Calculated properties

bare W(110), surface W atom (bonded to H and 10 W, and to C and Si of the adsorbate; 0.1 Å above the adsorbate-free surface's top heavy atom; one of 2 alike) beside reacted SiHMe3 (split into C3H9Si (on W) and H (on W)), coverage 0.88 per nm²; r2SCAN+rVV10 (remark: other products may be lower); length of the W–H bond 2.12 Å; shortest W-W bond distance 2.74 Å; maximum bond distance r_max(W–W) 3.19 Å; r(W_surf–C_ads) 2.61 Å; r(W_surf–Si_ads) 2.77 Å